- amorphous In-Ga oxide (In:Ga = 1:5), O atom (bonded to 3 Ga; 3.81 Å from the defect) at interstitial H (charge +1; as a hydroxyl; nearest metals Ga at 2.5 Å, Ga at 2.6 Å, In at 2.8 Å, Ga at 2.8 Å and Ga at 2.8 Å): LAK on r2SCAN geometries (remark: such values missed their lab check; a learned potential made the glass; includes a lasting rearrangement of the glass) ¹⁷O QCC (C_Q) 4.71 MHz
- bixbyite yttrium(III) oxide, Al(Y)-N(O) complex, charge state -1, at the Y site coordinated by 6 O at 2.25–2.33 Å: r²SCAN Bader charge of one O atom 5.0 Å from the defect center -1.46 e, Bader charge of one O atom 5.1 Å from the defect center -1.47 e
- an intermediate of the gas-phase silylation In(CH3)3 + Si2Cl6 → In(SiCl3)(CH3)2 + SiCl3CH3, singlet, whose only reacting bonds are the old Si-Si and the new Si-C: PBE0-D3(BJ)//ωB97X-D3(BJ) (remark: not checked against measurements) H_rel (298 K, separated reactants as zero) 31.2 kJ mol⁻¹
- ZrN [Fm-3m], Mg migration by the vacancy mechanism, on Zr's site, paired with a vacancy of Zr, rich limits set by the pure elements or spontaneous vacancies, ignoring other compounds: RPBE on r2SCAN geometries (remark: the same calculation in r2SCAN missed its lab check; diffusion in real samples may be far faster) diffusion activation energy at the equilibrium vacancy concentration under Zr-rich conditions 5.78 eV, diffusion activation energy at the equilibrium vacancy concentration under N-rich conditions 3.81 eV
- hydroxylated monoclinic ZrO2(-111), with 4.5 bridging OH per nm², surface Zr atom (bonded to 7 O, and to O of the adsorbate; 1.2 Å below the adsorbate-free surface's top heavy atom) beside intact adsorbed tricarbonyl(1,3-cyclohexadiene)ruthenium, coverage 0.75 per nm²: PBEsol ΔSCF on r2SCAN+rVV10 geometries (remark: its lab check passed, but had no case like this; less sure for a transition metal in a compound) Zr 3d5/2 core-level shift with respect to the substrate line 0.47 eV
- bixbyite In2O3 [Ia-3], Co on In's site, on the In site with 6 O neighbours at a mean 2.18 Å, net spin 3 μB at charge +1 and 4 μB at charge 0, in a metastable form at charge +1: HSE (remark: the host also self-traps holes; such energies were too low in their lab check) E_abs for hole photoemission to the valence band from q = +1 (vertical) 1.65 eV
- a-InGaO (In:Ga = 1:1), In atom (bonded to 6 O; 3.75 Å from the defect) at interstitial H (charge -1; as H on metal; nearest metals Ga at 1.7 Å, In at 1.8 Å, Ga at 2.7 Å, In at 3.1 Å and Ga at 3.3 Å): HSE06 on r2SCAN geometries (remark: such values missed their lab check, which had only other elements; a learned potential made the glass; usually not the lowest form at this charge; includes a lasting rearrangement of the glass) nuclear quadrupole interaction constant C_Q(¹¹⁵In) -150 MHz
- single interstitial Ni atom in a-Ga2O3, in charge state +2, E_F = (E_VBM + E_CBM)/2, averaged over the most favourable site per cell: DD-PBE0 on r2SCAN geometries (remark: not checked against measurements; a learned potential made the glass) solution energy relative to a free Ni atom -5.87 eV
- amorphous In-Ga oxide (In:Ga = 1:2), In atom (bonded to 6 O; 3.88 Å from the defect) at an O vacancy (charge +2; the missing O was bonded to 1 In and 2 Ga; nearest metals Ga at 2.1 Å, In at 2.1 Å, Ga at 2.2 Å, Ga at 2.6 Å and Ga at 3.4 Å): r²SCAN (remark: such values missed their lab check, which had only other elements; a learned potential made the glass) nuclear quadrupole interaction constant C_Q(¹¹⁵In) 105 MHz, η (EFG) 0.74
- OH-terminated α-Al2O3(0001) with 15.3 bridging OH nm⁻², band of the bend of OH bonded to two Al (the highest in wavenumber of 3 such; one mode per cell) at the reacting site after the step O-SiMe3* + Al2Me6 → O-Al2Me5* + SiMe4 (earlier: SiMe3(NMe2) binds at O-H and loses NMe2 as HNMe2), A_cell = 1.4 nm²: r2SCAN+rVV10 (remark: not checked against measurements; the product may have lower forms) per-cell infrared absorption intensity for light polarized normal to the surface 5.8 km/mol
- wurtzite zinc(II) oxide, B(O) center, defect charge +3, off-center B resembling an interstitial next to a vacancy, scattering by free carriers excluded, mean over crystal directions: PBEsol (partly with r2SCAN force constants) + T-matrix and Boltzmann transport (remark: the same calculation in r2SCAN missed its lab check on dopants that give free carriers; the defect's scattering is probably a little low; from a small supercell, whose images affect the defect strongly; the force constants are rough) critical defect concentration for a 10% drop in κ_L at 300 K 3.6e+18 cm^-3, critical defect concentration for a 50% drop in κ_L at 300 K 5.5e+19 cm^-3
- formation of RuH(OH)Cl4 from RuCl4 and H2O by gas-phase oxidative addition: ωB97X-D3(BJ) (ωB97X-V for some structures) (remark: a ground state's spin is unsure; a structure keeps a stray imaginary mode; spin-contaminated; a species has a lower, rearranged form; the path may end in a higher isomer of the product) ΔS of reaction at 1 bar and 298 K -102.9 J/(mol K), vibrational zero-point term in Δ_rH -6.8 kJ mol⁻¹
- CH3CCHC/Ni2Al3(10-11) (Al-terminated): rev-vdW-DF2 minimum adsorbate–surface C–Al distance 1.98 Å, length of the longest C-C bond within the adsorbed species 1.50 Å, r(C–H) within the adsorbate 1.10 Å
- amorphous Ga-Zn oxide (Ga:Zn = 5:1), O atom (bonded to 2 Ga and 1 Zn; 3.21 Å from the defect) (the lower in coupling of 2 such) at an O vacancy holding one H (charge -1; as H on metal; the missing O was bonded to 3 Ga; nearest metals Ga at 1.6 Å, Ga at 1.7 Å, Ga at 2.1 Å, Ga at 3.2 Å and Ga at 3.6 Å): r²SCAN (remark: such values missed their lab check; a learned potential made the glass; metals trap two of the electrons) ¹⁷O QCC (C_Q) 5.31 MHz, η (EFG) 0.54
- Si dangling bond back-bonded to three O atoms near the SiO2/Si(110) interface, 4.3 Å into the amorphous SiO2 from interface 2, total charge 0, reaction: Si-H + H2O → Si-OH + H2: HSE (remark: one path at one site in one model; may include a change elsewhere in the stack; not checked against measurements) reverse reaction barrier 2.11 eV
- diamond cubic Si [Fd-3m], As on Si's site next to interstitial Si, net spin 0 μB at charge +1 and 1 μB at charge 0: r²SCAN (remark: it has rearranged away from the named sites; one vibration describes it poorly; such barriers missed their lab check, and real ones can be far lower) Marcus barrier for electron capture in charge state +1 0.14 eV, classical hole capture barrier at charge 0 from the configuration coordinate diagram 0.04 eV, ΔE_b for h⁺ capture (Marcus), initial charge state 0 0.02 eV
- ZB gallium(III) arsenide, Ga(As)-S(As) complex, charge 0, spin 1/2, about C1 symmetry, nucleus: Ga with 1 Ga at 2.38 Å, 2 As at 2.47 to 2.49 Å and 1 S at 2.52 Å, 2.38 Å from the atom with the most spin: r2SCAN on HSE06 geometries (remark: sensitive to the k-mesh; the isotropic part lacks core polarization; in a test radical the isotropic part was over 25% off the all-electron value) Fermi contact term for ⁶⁹Ga -33.6 MHz, axial hyperfine coupling constant b of ⁶⁹Ga (with A∥ = a + 2b) 5.76 MHz
- amorphous In-Ga-Zn oxide (In:Ga:Zn = 1:3:2), O atom (bonded to 2 Ga and 1 Zn; 3.40 Å from the defect) at an O vacancy (charge 0; the missing O was bonded to 1 In and 2 Zn; nearest metals Zn at 1.8 Å, In at 1.8 Å, Zn at 1.8 Å, In at 3.4 Å and In at 3.4 Å): r²SCAN (remark: such values missed their lab check; a learned potential made the glass) ¹⁷O QCC (C_Q) 4.93 MHz, η (EFG) 0.55
- pristine AlN (10-10) facet, C atom (bonded to H and 2 C; C-C 1.39 to 1.41 Å; one of 2 alike) of adsorbed HfCp(NMe2)3 (with a ligand detached from its metal), surface coverage 0.59 nm⁻²: r2SCAN+rVV10 (remark: partly dissociated, with a bond stretched by over 18%; at best metastable, as a reacted form is lower) bonded C–H distance 1.08 Å, z − z(top heavy atom of the adsorbate-free surface) 2.9 Å
- β-Ga2O3 [C2/m], N on O's site next to interstitial Li, charge +1, spin 1/2, on the O site with 3 Ga at a mean 1.87 Å, about C1 symmetry, nucleus: Ga with 5 O at 1.94 to 2.13 Å and 1 N at 1.95 Å, 1.95 Å from the atom with the most spin: r2SCAN on HSE06 geometries C_Q(⁶⁹Ga) -27.3 MHz, spin-up minus spin-down electron count in the atom's Voronoi cell -0.006 electrons
- 6-atom Sn nanocluster on a single-layer 1T-SnS2 nanosheet, lowest in energy among the flat-lying isomers: r2SCAN+rVV10 closest Sn···Sn contact within the cluster 3.05 Å, nearest-neighbor distance to a surface S atom 2.54 Å, overall charge state of the cluster from Bader charge analysis 3.14 e, net Hirshfeld spin moment of the cluster 0.0 μB, binding energy of the cluster to the surface, relative to the free cluster in the same frozen geometry (positive if bound) 4.32 eV
- amorphous Al2O3 on amorphous InGa3Zn2O8, added O atom (bonded to 3 Al at 1.80 to 1.91 Å; 2.8 Å into the amorphous Al2O3 from the interface) at interstitial O (charge -2; 2.8 Å into the amorphous Al2O3 from the interface) in a stack: r2SCAN ΔSCF on HSE06 geometries (remark: atoms' shifts narrowly missed their lab check; one small model of the interface; includes a wider rearrangement of the stack) ΔBE(O 1s) vs. the interior mean of defect-free amorphous Al2O3 -2.46 eV
- reactant complex of the gas-phase addition WOF4 + SiH3N(CH3)2 → W(N(CH3)2)(SiH3O)F4, S = 0: r2SCAN-D4//ωB97X-D3(BJ) (remark: not checked against measurements) H_rel (298 K, separated reactants as zero) -55.9 kJ mol⁻¹
- As vacancy near the pseudomorphic Al0.25Ga0.75As/GaAs(001) interface, distance from interface 1 into GaAs = 9.2 Å, 4 bonds to Ga: r²SCAN (remark: one site in one model; a metastable level in HSE06; the same calculation in HSE06 missed its lab check) defect transition level (+1/0) above E_V of GaAs 0.48 eV, defect transition level (0/-1) above E_V of GaAs 0.42 eV
- gaseous MoCp2Cl, name: chlorobis(cyclopentadienyl)molybdenum: G0W0@ωB97X-D3(BJ)//ωB97X-D3(BJ) (remark: not checked against measurements) electron binding energy of occupied level 19, numbered downward from the highest with degenerate levels taken together 22.7 eV, electron binding energy of occupied level 20, numbered downward from the highest with degenerate levels taken together 22.7 eV, electron binding energy of occupied level 21, numbered downward from the highest with degenerate levels taken together 22.9 eV, electron binding energy of occupied level 22, numbered downward from the highest with degenerate levels taken together 27.2 eV
- single interstitial Co atom in a-TeO2, charge state 0, averaged over the lowest-energy site in each cell: r²SCAN (remark: this method missed its lab check; a learned potential made the glass) shortest Co–X distance (X = any atom) 1.90 Å
- bond scission of adsorbed CHCHCCH that gives CHCCHC* and H* on rhodium (100): optB88-vdW//rev-vdW-DF2 (remark: the same calculation in rev-vdW-DF2 missed its lab check) transition-state energy relative to the adsorbed reactant 0.79 eV
- (2×2)-O_hcp/Ru(0001) at θ_O = 0.25, Cl atom (in Cl4W; bonded to W, and to 2 Ru of the surface; Cl-W 2.75 Å, Cl-surface Ru 2.52 Å) of reacted WCl6 (split into Cl4W (on O and Ru) and 2 × Cl (on Ru)), surface coverage 0.99 nm⁻²: PBEsol ΔSCF on r2SCAN+rVV10 geometries (remark: its lab check passed, but had no case like this; other products may be lower) Cl 2p3/2 core-level binding energy (CLBE, Fermi-level reference, aligned to one measured peak) 198.58 eV
- amorphous silicon nitride with excess silicon and 13 at.% incorporated H (SiN:H, simulated as Si52N56H16), one H2 molecule, lowest-energy site in one cell, centered 2.09 Å from the nearest atom of the pristine glass, shortest H–H contact 2.10 Å: rev-vdW-DF2 on r2SCAN+rVV10 geometries (remark: not checked against measurements; the glass is a bond-switching model) E_sol (vs. free gas, < 0 if bound) 0.03 eV
- the reaction CH3C(C)NH2* → CH3C(C)NH* + H* on Pt(111): rev-vdW-DF2 (remark: not checked against measurements) ΔE_rxn (species adsorbed separately) 0.56 eV
- acidic Ga–O hydrolysis (cluster: GaCl2(H2O)-OGa(OH)2(H2O), model for: Ga2O3, etchant: aq. H3O⁺), 1 M etchant, +3 explicit H2O, hydrolytic cleavage: r2SCAN-D4/SMD//B3LYP-D4 (remark: this method missed its lab check; the metal has fewer neighbors than in many solids, so may react far more easily than its film; the metal may hold too few waters; ωB97M-V's barriers on metals are below measured ones; forms with a further bridge, which can be much lower, were left out) ΔG‡(25 °C, largest rise from reactants or any earlier minimum) 22.5 kJ mol⁻¹, log10(k_Eyring/s⁻¹) per bond at 25 °C with 1 mol/L etchant 8.8
- formation of MoH(GeH3)Cl4 from MoCl4 and GeH4 by gas-phase oxidative addition: r2SCAN-D4//ωB97X-D3(BJ) (remark: the same calculation in ωB97M-V missed its lab check on transition metals' reaction enthalpies) enthalpy of reaction at 298 K 105.2 kJ mol⁻¹